DFT results

crystal	system	method	remark	out-of-plane IR intensity per cell [km/mol]
hydroxylated α-cristobalite SiO<sub>2</sub>(101) (single silanols, 4.9 OH/nm²)	band of the symmetric N-C stretch of CH3 bonded to N (2 modes per cell) at the reacting site before the step O-Hf(C5H5)(NMe2)2* → O-HfH(C5H5)(NMe2)* + MeN=CH2 (earlier: HfCp(NMe2)3 binds at O-H and loses NMe2 as HNMe2), slab model with a cell area of 1.6 nm²	r2SCAN+rVV10	not checked against measurements	11